Calculated properties

We ran HISS + transition-state theory with r2SCAN prefactors on low-density a-InGaZnO4 containing one V_O, ρ = 4.75 g cm⁻³ (168-atom cell, configuration 5) (remark: a learned potential made the glass; not checked against measurements; corrected for the glass's own relaxation) and found that its log10 of the defect's diffusivity in cm²/s (charge +2, at 100 °C) is -21.3, its log10 of the defect's diffusivity in cm²/s (charge +2, at 200 °C) is -17.1, its log10 of the defect's diffusivity in cm²/s (charge +2, at 300 °C) is -14.3 and its log10 of the defect's diffusivity in cm²/s (charge +2, at 400 °C) is -12.5.